Simulation summary

| compound | symmetry | expt. | theory | result |
|---|---|---|---|---|
| Ba2ZnS3 | Pnma | density = 4.5 g/cm³ (orthorhombic, experimental) | r2SCAN+rVV10 | density 4.58 g/cm³; energy above competing phases -24 meV/atom |
| GdV6Ge6 | P6/mmm | - | r²SCAN | density 7.46 g/cm³; energy above competing phases 13 meV/atom; cohesive energy 4.71 eV/atom; states at Fermi level 0.29 per eV per atom |